{"compound": "rock-salt NbC(110)", "system": "6.3 Å thick film", "experiment": "NbC (Fm-3m): mean surface energy = 2.35 J/m²", "method": "PET-OMAD-S (machine-learned potential)", "surface energy [J/m2]": 3.2}